Simulation summary

At the r²SCAN level, the YTiGe(103) surface [I4/mmm] (half a plane of Ti termination above Ge) shows a direction-averaged surface stress (tensile positive) of 0.7 N/m.

At the r²SCAN level, the Cu4Ge(121) surface [I4/m] (Cu4Ge termination above Cu4Ge) shows a direction-averaged surface stress (tensile positive) of 3.1 N/m.

According to r²SCAN, the Fe5Ni7(312) surface [C2/m] (Fe5Ni7 termination above Fe5Ni7) has a direction-averaged surface stress (tensile positive) of 2.6 N/m.

At the r²SCAN level, the LaRu3Si2(0001) surface [P6/mmm] (half a plane of LaSi2 termination above 3 Ru) shows a direction-averaged surface stress (tensile positive) of 1.4 N/m.

According to r²SCAN, the (110) surface of BaCaSn3 [Cmce] (ending in Sn over Sn) has a direction-averaged surface stress (tensile positive) of 0.1 N/m.

According to r²SCAN, the Eu3Pd4As4(112) surface [Pmmm] (As termination above As and EuPd) has a direction-averaged surface stress (tensile positive) of 0.8 N/m.

At the r²SCAN level, the SrRhTeO6(10-12) surface [P-31c] (4 O termination above RhTe) shows a direction-averaged surface stress (tensile positive) of 0.9 N/m.

According to r²SCAN, the (111) surface of Sc4PSe2S [P2/m] (ending in Sc4PSe2S over Sc4PSe2S) has a direction-averaged surface stress (tensile positive) of 1.8 N/m.

According to r²SCAN, the Ti10Si7(10-11) surface [P-31m] (Ti termination above Si) has a direction-averaged surface stress (tensile positive) of 2.6 N/m.

According to r²SCAN, the (121) surface of MoNi4 [I4/m] (ending in MoNi4 over MoNi4) has a direction-averaged surface stress (tensile positive) of 2.9 N/m.

According to r²SCAN, the Au2InGa(10-1) surface [P2_1/m] (half a plane of Ga termination above Au) has a direction-averaged surface stress (tensile positive) of 0.0 N/m.

According to r²SCAN, the Ba2MnIr3O12(0001) surface [R-3m] (half a plane of Mn termination above Ba) has a direction-averaged surface stress (tensile positive) of -1.2 N/m.